Simulation summary

monoclinic BrP7Sr2 [P21/m, monoclinic] by r2SCAN+SOC => valence spin splitting 0.00 meV, valence spin splitting coefficient α 0.00 eV Å, conduction spin splitting 0.00 meV, conduction spin splitting coefficient α 0.00 eV Å
tetragonal O4SbSc [I41md, tetragonal] by r2SCAN+SOC => valence spin splitting 0.00 meV, conduction spin splitting 0.00 meV, conduction spin splitting coefficient α 0.08 eV Å
monoclinic Br4Cl2HfK2 [C2/m, monoclinic] by r2SCAN+SOC => valence spin splitting 0.00 meV, valence spin splitting coefficient α 0.00 eV Å, conduction split off energy 0.30 eV, conduction spin splitting 0.00 meV, conduction spin splitting coefficient α 0.00 eV Å
rhombohedral Ba2O6SrW [R-3, rhombohedral] by r2SCAN+SOC => valence spin splitting 0.00 meV, valence spin splitting coefficient α 0.00 eV Å, conduction spin splitting 0.00 meV, conduction spin splitting coefficient α 0.00 eV Å
orthorhombic GeO6Pd2 [Pnnm, orthorhombic] by r2SCAN+SOC => valence spin splitting 0.00 meV, valence spin splitting coefficient α 0.00 eV Å, conduction spin splitting 0.00 meV, conduction spin splitting coefficient α 0.00 eV Å
monoclinic MoO8V2 [C2/m, monoclinic] by r2SCAN+SOC => valence spin splitting 0.00 meV, valence spin splitting coefficient α 0.00 eV Å, conduction spin splitting 0.00 meV, conduction spin splitting coefficient α 0.00 eV Å
triclinic Cu2C3N3H5I2 [P-1, triclinic] by r2SCAN+SOC => valence spin splitting 0.00 meV, valence spin splitting coefficient α 0.00 eV Å, conduction spin splitting 0.00 meV, conduction spin splitting coefficient α 0.00 eV Å
trigonal Ge2O8Sr3Zn [P-3m1, trigonal] by r2SCAN+SOC => valence spin splitting 0.00 meV, valence spin splitting coefficient α 0.00 eV Å, conduction spin splitting 0.00 meV, conduction spin splitting coefficient α 0.00 eV Å
monoclinic AsBiI2Sr4 [P2/m, monoclinic] by r2SCAN+SOC => valence spin splitting 0.00 meV, valence spin splitting coefficient α 0.00 eV Å, conduction spin splitting 0.00 meV, conduction spin splitting coefficient α 0.00 eV Å
tungsten bronze Ba3Nb4O15Ti by r2SCAN+SOC => valence spin splitting 0.00 meV, conduction spin splitting 0.00 meV
trigonal BaH6RuZn [P312, trigonal] by r2SCAN+SOC => valence spin splitting 180 meV, conduction spin splitting 5 meV
Ag3PO4 [Pmn21] by r2SCAN+SOC => valence spin splitting 0.00 meV, conduction spin splitting 0.00 meV